DFT results

TlLa$_{2}$I$_{2}$ (P$\bar{3}$m1, #164) / r2SCAN+rVV10 / formation energy: -1.2 eV per atom
GeSiAs$_{2}$ (Pnma, #62) / r2SCAN+rVV10 / formation energy: -0.1 eV per atom
brucite (Mg(OH)$_{2}$) / r2SCAN+rVV10 / formation energy: -1.9 eV per atom; vs measured: formation enthalpy = -924.2 kJ/mol (298 K, crystalline)
AgSi$_{2}$AsP$_{2}$ (Imm2, #44) / r2SCAN meta-GGA / formation energy: -0.1 eV per atom